α-cristobalite SiO2(101) with 4.9 single silanols per nm², O atom (in C5H7HfO2; bonded to H and Hf; accepting an H bond from O, donating an H bond to O; one of 2 alike) of the adsorbed product of the step O-Hf(C5H5)(NMe2)(OH)* + H2O → O-Hf(C5H5)(OH)2* + HNMe2 (earlier: HfCp(NMe2)3 binds at O-H and loses NMe2 as HNMe2, then H2O replaces the grafted group's NMe2 with OH, releasing HNMe2), coverage 0.61 per nm² by PBEsol ΔSCF on r2SCAN+rVV10 geometries (remark: its lab check passed, but had no case like this; the product may have lower forms) → O 1s BE (vs. E_vac of the adsorbate-free surface, one-point calibration to experiment) 537.38 eV, O 1s binding energy shift relative to the substrate peak -0.56 eV
clean (0001) face of Al2O3 in the alpha phase, surface O atom (bonded to 5 Al; 2.2 Å below the adsorbate-free surface's top heavy atom; one of 2 alike) beside reacted AlMe3 (split into CH3Al (on O) and 2 × CH3 (on Al)), adsorbed at an areal density of 0.73/nm² by r2SCAN ΔSCF on r2SCAN+rVV10 geometries (remark: its lab check passed, but had no case like this; other products may be lower) → O 1s BE (vs. E_vac of the adsorbate-free surface, one-point calibration to experiment) 535.73 eV, O 1s binding energy shift relative to the substrate peak 0.39 eV, O 1s initial-state shift vs. the substrate line 0.43 eV, screening component of the substrate-referenced oxygen 1s binding-energy shift -0.04 eV
(001)-oriented monoclinic HfO2 after surface hydroxylation (7.6 × 10¹⁴ OH/cm² in bridging sites), surface O atom (bonded to 2 Hf, and to Hf of the adsorbate; 0.2 Å below the adsorbate-free surface's top heavy atom) beside the adsorbed product of the step O-Hf(NEtMe)3* + H2O → O-Hf(NEtMe)2(OH)* + HNEtMe (earlier: Hf(NEtMe)4 binds at O-H and loses NEtMe as HNEtMe), adsorbed at an areal density of 0.95/nm² by HSE06 ΔSCF on r2SCAN+rVV10 geometries (remark: its lab check passed, but had no case like this; the product may have lower forms) → O 1s BE (vs. E_vac of the adsorbate-free surface, one-point calibration to experiment) 535.28 eV, O 1s binding energy shift relative to the substrate peak -0.04 eV
bare amorphous InGaZnO4, surface O atom (bonded to Ga, and to Ta of the adsorbate; 0.4 Å above the adsorbate-free surface's top heavy atom) beside intact adsorbed Ta(NMe2)5, coverage 0.86 per nm² by r2SCAN ΔSCF on r2SCAN+rVV10 geometries (remark: its lab check passed, but had no case like this; one small patch, and a learned potential made the glass; partly dissociated, with a bond stretched by over 18%; at best metastable, as a reacted form is lower; a bond of the surface opens) → O 1s BE (vs. E_vac of the adsorbate-free surface, one-point calibration to experiment) 535.88 eV, O 1s binding energy shift relative to the substrate peak -0.16 eV, O 1s initial-state shift vs. the substrate line -0.21 eV, screening component of the substrate-referenced oxygen 1s binding-energy shift 0.05 eV